Calculated properties

| formula | space group | theory | density of states within about 0.2 eV of the Fermi level [states/eV per atom] | mean Fermi velocity [10⁵ m/s] |
|---|---|---|---|---|
| TiTaSi2 | Immm | WC | 0.479 | 5.441 |